According to transition-state theory on optB88-vdW//r2SCAN+rVV10, the reaction O-H* + HfI4 → O-HfI3* + HI on β-Si3N4(0001) surface with OH and NH densities of 6.0 and 6.0 nm⁻², respectively (surface cell area 1.50 nm², p = 10 Pa) (remark: r2SCAN+rVV10 missed its lab check on sticking probabilities; a lower path may exist; the slab has a lower form) has a log10 of the reverse rate constant in s⁻¹ (250 °C) of 3.1 and a log10 of the reaction probability per collision (250 °C) of -4.4.

At the transition-state theory on rev-vdW-DF2//r2SCAN+rVV10 level, the reaction N-H* + MoOF4 → N-MoOF3* + HF on AlN(0001) slab in which three of every four top aluminum atoms carry NH2 and the fourth carries NH3 (surface cell area 1.00 nm², p = 10 Pa) (remark: this method missed its lab check on sticking probabilities; an unconfirmed saddle; other bonds change too; the polar slab has an unscreened field; the saddle may be that of another motion; with estimated vibrations) shows a log10 of the reverse rate constant in s⁻¹ (250 °C) of 3.8 and a log10 of the reaction probability per collision (250 °C) of -3.0.

According to transition-state theory on HSE06-D3(BJ)//r2SCAN+rVV10, the reaction [C6H6N]* + Hf(MeCp)2Me2 → Me* + [C6H6N]Hf(MeCp)2Me (Hf(MeCp)2Me2 = dimethylbis(methylcyclopentadienyl)hafnium) at a full inhibitor layer of aniline (bound by aniline + OH* → C6H6N* + H2O; 4.2 per nm²) on a-HfO2 with an OH site density of 6.7 sites/nm² (surface cell area 1.19 nm², p = 10 Pa) (remark: not checked against measurements; a higher saddle may lie on the way; from a constrained structure, not a true saddle; one patch of a glass that a learned potential made; with estimated vibrations) has a log10 of the reverse rate constant in s⁻¹ (250 °C) of -9.4 and a log10 of the reaction probability per collision (250 °C) of -22.4.

According to transition-state theory on rev-vdW-DF2//r2SCAN+rVV10, the reaction PC4H11O3* + PC4H10O3* → P2C8H19O5* + H2O* at a full inhibitor layer of butylphosphonic acid (bound by BuPO3H2 → PC4H10O3* + ½ H2; 5.7 per nm²) on clean ruthenium (0001) surface (supercell area of 1.57 nm²) (remark: r2SCAN+rVV10 missed its lab check on layers' densities and losses; a lower path may exist; other bonds change too; the products may lie far above their lowest places) has a log10 of the reverse rate constant in s⁻¹ (250 °C) of 8.5.

At the transition-state theory on rev-vdW-DF2//r2SCAN+rVV10 level, the reaction Ru(EtCp)2 → C14H17Ru* + H* (by C-H scission, on the surface's metal atoms; Ru(EtCp)2 = bis(ethylcyclopentadienyl)ruthenium) at a full inhibitor layer of (dimethylamino)trimethylsilane (bound by SiMe3(NMe2) + H* → SiC3H9* + C2H7N; 2.5 per nm²), less one molecule per cell, on disordered RuO2 layer on Ru(0001), with 3.8 OH per nm² (a model of ruthenium's native oxide) (1.57 nm² cell, gas at 10 Pa) (remark: not checked against measurements; from a constrained structure, not a true saddle; its electronic state is in doubt; one patch of a glass that a learned potential made; other bonds change too; with estimated vibrations) shows a log10 of the reverse rate constant in s⁻¹ (250 °C) of 12.3.

At the transition-state theory on r2SCAN+rVV10 level, the reaction RuO4 → RuO3* + O* at a full inhibitor layer of acetylacetone (enol) (bound by Hacac → C5H7O2* + ½ H2; 3.4 per nm²), less one molecule per cell, on bare TiN(100) (1.78 nm² cell, gas at 10 Pa) (remark: not checked against measurements; from a constrained structure, not a true saddle; other bonds change too; with estimated vibrations) shows a log10 of the reverse rate constant in s⁻¹ (250 °C) of 7.9.

At the transition-state theory on optB88-vdW//r2SCAN+rVV10 level, the reaction Si(OH)(OtBu)3 → Si(OH)(OtBu)2* + OtBu* (Si(OH)(OtBu)3 = tris(tert-butoxy)(hydroxy)silane) on clean tungsten (110) surface (surface cell area 1.13 nm², p = 10 Pa) (remark: r2SCAN+rVV10 missed its lab check on sticking probabilities; crowded by its periodic images; with estimated vibrations) shows a log10 of the reverse rate constant in s⁻¹ (250 °C) of -0.2 and a log10 of the reaction probability per collision (250 °C) of 0.0.

According to transition-state theory on optB88-vdW//r2SCAN+rVV10, the reaction MoO2Br2 → MoO2Br* + Br* on bare Pt(111) (1.07 nm² cell, gas at 10 Pa) (remark: r2SCAN+rVV10 missed its lab check on sticking probabilities; its electronic state is in doubt) has a log10 of the reverse rate constant in s⁻¹ (250 °C) of 2.3.

According to transition-state theory on optB88-vdW//r2SCAN+rVV10, the reaction MoCl5 → MoCl4* + Cl* at a full inhibitor layer of aniline (bound by aniline → C6H6N* + ½ H2; 3.4 per nm²) on bare WC(0001), ending in W (surface cell area 0.88 nm², p = 10 Pa) (remark: not checked against measurements; each molecule is taken to wait as the bound ion; from a constrained structure, not a true saddle; other bonds change too; the top may be a constrained point on the way into the layer; with estimated vibrations) has a log10 of the reverse rate constant in s⁻¹ (400 °C) of -7.7.

According to transition-state theory on r2SCAN+rVV10, the reaction Si(OH)(OtBu)3 → Si(OH)(OtBu)2* + OtBu* (Si(OH)(OtBu)3 = tris(tert-butoxy)(hydroxy)silane) on clean molybdenum (110) surface (surface cell area 1.12 nm², p = 10 Pa) (remark: this method missed its lab check on sticking probabilities; crowded by its periodic images; with estimated vibrations) has a log10 of the reverse rate constant in s⁻¹ (250 °C) of -2.4 and a log10 of the reaction probability per collision (250 °C) of 0.0.

At the transition-state theory on optB88-vdW//r2SCAN+rVV10 level, the reaction C4H9S* → C4H9* + S* at a full inhibitor layer of butanethiol (bound by BuSH → C4H9S* + ½ H2; 6.1 per nm²) on clean cobalt (0001) surface (supercell area of 1.47 nm²) (remark: r2SCAN+rVV10 missed its lab check on layers' densities and losses; other bonds change too; the products may lie far above their lowest places) shows a log10 of the reverse rate constant in s⁻¹ (250 °C) of 12.8.

At the transition-state theory on optB88-vdW//r2SCAN+rVV10 level, the reaction [C2H5O]* + Hf(NMe2)4 → NMe2* + [C2H5O]Hf(NMe2)3 (Hf(NMe2)4 = tetrakis(dimethylamido)hafnium) at a full inhibitor layer of ethanol (bound by EtOH + OH* → C2H5O* + H2O; 5.6 per nm²) on Cu2O(100) with 5.6×10¹⁴ cm⁻² bridging OH (copper native oxide model) (surface cell area 1.43 nm², p = 10 Pa) (remark: not checked against measurements; a higher saddle may lie on the way; from a constrained structure, not a true saddle; in the adsorbed product the ligand only bridges to the surface; with estimated vibrations) shows a log10 of the reverse rate constant in s⁻¹ (250 °C) of 10.4.

At the transition-state theory on rev-vdW-DF2//r2SCAN+rVV10 level, the reaction MoCl4* + H2 → MoHCl3* + HCl on wurtzite CoO(0001) with 5.7 bridging OH per nm² (a model of cobalt's native oxide), carrying the product of MoCl5 → MoCl4* + Cl* (surface cell area 1.40 nm², p = 10 Pa) (remark: not checked against measurements; a lower path may exist; a spin crossing wasn't calculated; other bonds change too; the precursor's own reaction is doubtful; this method nearly closes the oxide's gap) shows a log10 of the reverse rate constant in s⁻¹ (250 °C) of 9.0.

At the transition-state theory on r2SCAN+rVV10 level, the reaction C6H13S* + H2 → HexSH + H* at a full inhibitor layer of hexanethiol (bound by HexSH → C6H13S* + ½ H2; 6.1 per nm²) on bare Cu(111) (1.48 nm² cell, gas at 10 Pa) (remark: this method missed its lab check on layers' densities and losses; a higher saddle may lie on the way) shows a log10 of the reverse rate constant in s⁻¹ (250 °C) of 7.4 and a log10 of the reaction probability per collision (250 °C) of -14.0.

At the transition-state theory on optB88-vdW//r2SCAN+rVV10 level, the reaction O-H* + WOCl4 → O-WOCl3* + HCl on a-Al2O3 with an OH site density of 7.2 sites/nm² (surface cell area 1.11 nm², p = 10 Pa) (remark: r2SCAN+rVV10 missed its lab check on sticking probabilities; a higher saddle may lie on the way; one patch of a glass that a learned potential made; other bonds change too; the slab has a lower form) shows a log10 of the reverse rate constant in s⁻¹ (250 °C) of 8.0 and a log10 of the reaction probability per collision (250 °C) of 0.0.

According to transition-state theory on optB88-vdW//r2SCAN+rVV10, the reaction Hf(OiPr)4 → C12H27HfO4* + H* (by C-H scission; Hf(OiPr)4 = tetraisopropoxohafnium) on bare C54-TiSi2(001) (1.57 nm² cell, gas at 10 Pa) (remark: r2SCAN+rVV10 missed its lab check on sticking probabilities; the slab has a lower form; with estimated vibrations) has a log10 of the reverse rate constant in s⁻¹ (250 °C) of 10.5 and a log10 of the reaction probability per collision (250 °C) of 0.0.

At the transition-state theory on r2SCAN+rVV10 level, the reaction RuO4 → RuO3* + O* (with further changes of bonds, opening one of the surface's Si-Si bonds, with one of its O inserted into a bond of the surface) on H-capped silicon (100)-(2×1) surface, one H on each atom of the dimers (surface cell area 1.18 nm², p = 10 Pa) (remark: this method missed its lab check on sticking probabilities; a higher saddle may lie on the way; a lower, reacted state exists; a spin crossing wasn't calculated; a structure isn't fully relaxed; an unconfirmed saddle; other bonds change too; the path was followed in a higher electronic state; with estimated vibrations) shows a log10 of the reverse rate constant in s⁻¹ (250 °C) of 10.1 and a log10 of the reaction probability per collision (250 °C) of 0.0.

At the transition-state theory on rev-vdW-DF2//r2SCAN+rVV10 level, the reaction O-H* + Mo(NMe2)4 → O-Mo(NMe2)3* + HNMe2 (Mo(NMe2)4 = tetrakis(dimethylamido)molybdenum) on methylated amorphous SiO2 with 2.8 × 10¹⁴ Si-CH3/cm² and 1.4 × 10¹⁴ OH/cm² (SiOCH model) (surface cell area 1.45 nm², p = 10 Pa) (remark: this method missed its lab check on sticking probabilities; its electronic state is in doubt; one patch of a glass that a learned potential made; the slab may have a lower form) shows a log10 of the reverse rate constant in s⁻¹ (250 °C) of 12.6.

At the transition-state theory on r2SCAN+rVV10 level, the reaction RuO4 → RuO4 (which only trades O with the surface, and is left with no bond to it) on OH-terminated a-MoO3 (4.1 OH/nm²) as a model for molybdenum native oxide (surface cell area 1.46 nm², p = 10 Pa) (remark: this method missed its lab check on sticking probabilities; a product has no bond to the surface, and might desorb; an upper limit; from a constrained structure, not a true saddle; one patch of a glass that a learned potential made; with estimated vibrations) shows a log10 of the reverse rate constant in s⁻¹ (250 °C) of 2.1.

At the transition-state theory on optB88-vdW//r2SCAN+rVV10 level, the reaction [C4H9S]* + MoCl5 → Cl* + [C4H9S]MoCl4 at a full inhibitor layer of butanethiol (bound by BuSH + OH* → C4H9S* + H2O; 3.1 per nm²) on a-Ta2O5 with an OH site density of 4.7 sites/nm² (surface cell area 1.27 nm², p = 10 Pa) (remark: not checked against measurements; a higher saddle may lie on the way; from a constrained structure, not a true saddle; in the adsorbed product the ligand only bridges to the surface; one patch of a glass that a learned potential made; the products lie above the transition state; the slab has a lower form; with estimated vibrations) shows a log10 of the reverse rate constant in s⁻¹ (400 °C) of 12.7.

According to transition-state theory on optB88-vdW//r2SCAN+rVV10, the reaction [C4H12NSi]H* + MoCl5 → [C4H12NSi]MoCl4* + HCl at a full inhibitor layer of bis(dimethylamino)dimethylsilane (bound by SiMe2(NMe2)2 + 2 H* → SiC4H13N* + C2H7N; 2.0 per nm²) on amorphous WO3 with 4.1 OH per nm² (a model of tungsten's native oxide) (1.46 nm² cell, gas at 10 Pa) (remark: not checked against measurements; a product has no bond to the surface, and might desorb; one patch of a glass that a learned potential made; other bonds change too; the reference layer relaxed to a lower form; with estimated vibrations) has a log10 of the reverse rate constant in s⁻¹ (400 °C) of 6.5, a Arrhenius activation energy of desorption of the gaseous product (400 °C) of 0.48 eV and a log10 of the rate constant of desorption of the gaseous product in s⁻¹ (400 °C) of 11.2.